r²SCAN gives the (010) surface of Cu2GeSe3 (Cc) (17.9 Å film) a CBM depth below vacuum of 4.6 eV. PBE+D4 predicts that a (110) surface slab of In1 P1 (about 8 Å thick, with N for the outermost P) has a CBM depth below vacuum of 4.6 eV. r²SCAN gives a (0 0 1)-oriented surface of orthorhombic CaTiO<sub>3</sub> (8.0 Å film) a VBM depth below vacuum of 6.4 eV. PET-OMat-S (machine-learned potential) predicts that a (0 1 0)-oriented surface of In2 N1 P1 Sr4 (Amm2) (7.9 Å film) has a specific surface energy of 0.5 J/m^2.